- Ga2Se2Te in I4_1md, tetragonal, Zr(Ga), sublattice concentration 1/12: PBEsol net spin moment of the cell 0.954 μB, largest spin moment on one atom 0.365 μB
- YZnGeN3 in Cc, monoclinic, In(Ge), sublattice concentration 1/6: r²SCAN+D3(BJ)-ATM net spin moment of the cell 1 μB, largest spin moment on one atom 0.353 μB
- SrBiAsO5 in P-1, triclinic, V(Sr)^{0}, 32 atoms/cell: LDA net spin moment of the cell 0.000 μB, largest spin moment on one atom 0.000 μB
- CaSbO4 in P-1, triclinic, Cl(O) (site 2 of 4), sublattice concentration 1/16: r²SCAN net spin moment of the cell 1 μB, largest spin moment on one atom 0.154 μB
- MnCr2GeS6 in R3, rhombohedral, H(i)^{0}, 30 atoms/cell: SCAN+rVV10 net spin moment of the cell 32 μB, largest spin moment on one atom 4.320 μB
- palmierite-type Sr3V2O8, P(O) (5-fold site), sublattice concentration 1/32: r²SCAN net spin moment of the cell 1 μB, largest spin moment on one atom 0.413 μB
- ordered Ge0.5Si0.5O2 in Cm, monoclinic, B(Ge), x_B = 25%: r²SCAN net spin moment of the cell 1 μB, largest spin moment on one atom 0.405 μB
- LiCl in P6_3/mmc, hexagonal, V(Cl)^{0}, 48 atoms/cell: vdW-DF-cx net spin moment of the cell 1 μB, largest spin moment on one atom 0.120 μB
- In2AlPSb2 in P3m1, Hg substituting for In (site 3 of 4), 1 in 16: HSE06 (remark: doubtful) net spin moment of the cell 0.000 μB, largest spin moment on one atom 0.000 μB
- KLiCrO4 in I-4, tetragonal, Ta(Cr), sublattice concentration 1/4: r²SCAN+rVV10 net spin moment of the cell 1 μB
- YAlGeO5 in Pbam, orthorhombic, Zn(Al), sublattice concentration 1/4: r²SCAN-L net spin moment of the cell 1 μB, largest spin moment on one atom 0.266 μB
- TlCoB2O6 in R-3, rhombohedral, V(O)^{0}, 30 atoms/cell: PBEsol (remark: doubtful: the moment doesn't fit the electron count, so bands are partly filled on this k-mesh) net spin moment of the cell 2.403 μB, largest spin moment on one atom 2.233 μB
- Cs2LiCoC6N6 in Fm-3m, cubic, V(Cs)^{0}, 32 atoms/cell: TASK net spin moment of the cell 1 μB, largest spin moment on one atom 0.457 μB
- 2H-BaNiO3 in P6_3/mmc, hexagonal, Be(O), sublattice concentration 1/18: PBEsol+SOC net spin moment of the cell 1.995 μB, largest spin moment on one atom 0.362 μB, largest orbital moment on one atom, in size 0.023 μB
- alpha-Mg2C3, Br(Mg), sublattice concentration 1/16: PBEsol (remark: doubtful: the moment doesn't fit the electron count, so bands are partly filled on this k-mesh) net spin moment of the cell 0.778 μB, largest spin moment on one atom 0.053 μB
- K3HWOS4 in Pmn21, Ta substituting for W, 1 in 4: TM net spin moment of the cell 0.993 μB, largest spin moment on one atom 0.170 μB
- Ba2CuBiO6 in I4/mmm, Cd substituting for Cu, 1 in 4: WC (remark: doubtful) net spin moment of the cell 0.000 μB, largest spin moment on one atom 0.000 μB
- chalcopyrite AgGaSe2, Fe(Ga), x_Fe = 25%: PBEsol+SOC (remark: doubtful: the moment doesn't fit the electron count, so bands are partly filled on this k-mesh) net spin moment of the cell 4.803 μB, largest spin moment on one atom 3.401 μB, largest orbital moment on one atom, in size 0.084 μB
- Mg4AlNbO8 in F-43m, cubic, V(Mg)^{0}, 56 atoms/cell: SCAN+rVV10 net spin moment of the cell 2 μB, largest spin moment on one atom 0.466 μB
- ilmenite-type LiNbO3 in R-3, Zn substituting for Nb, 25% Zn: PBEsol net spin moment of the cell 3 μB, largest spin moment on one atom 0.707 μB
- BaLaMn2S5 in P4/mmm, tetragonal, V(S)^{0} (site 1 of 2), 36 atoms/cell: HSEsol (remark: not the ground state) net spin moment of the cell 38 μB, largest spin moment on one atom 4.402 μB
- La2ZnPtO6 in C2/m, Ga substituting for Zn, 1 in 4: r²SCAN+D3(BJ)-ATM (remark: doubtful: the moment doesn't fit the electron count, so bands are partly filled on this k-mesh) net spin moment of the cell 0.850 μB, largest spin moment on one atom 0.231 μB
- ZrSn4S4Se6 in P3m1, trigonal, Sb(Se) (site 4 of 6), sublattice concentration 1/18: r²SCAN+D3(BJ) (remark: doubtful: the moment doesn't fit the electron count, so bands are partly filled on this k-mesh) net spin moment of the cell 0.750 μB, largest spin moment on one atom 0.175 μB
- NaTl2AlF6 in Fm-3m, cubic, Hg(Tl), sublattice concentration 1/8: MS-B86bl net spin moment of the cell 0.999 μB, largest spin moment on one atom 0.520 μB